{"formula": "amorphous InGaZnO4 of low density (4.75 g/cm³)", "case": "O atom (bonded to 2 In and 1 Zn; 3.92 Å from the defect) at interstitial H (charge +1; as a hydroxyl; nearest metals Ga at 2.6 Å, In at 2.8 Å, Ga at 2.9 Å, Zn at 3.0 Å and Zn at 3.4 Å)", "xc": "HSE06 on r²SCAN geometries", "remark": "such values missed their lab check; a learned potential made the glass", "¹⁷O QCC (C_Q) [MHz]": 5.93}